Simulation summary

At the AM05 level, the (10-10) facet of C14 Laves phase Re2Y (4.7 Å thick film) (remark: doubtful: it includes the strain energy of another functional's geometry) shows a surface energy of 2.53 J/m2.

At the MACE-MPA-0 (machine-learned potential) level, the (100) surface of Na2La2Sb2O (space group Imm2) (9.4 Å film) shows a surface energy of 0.53 J/m2.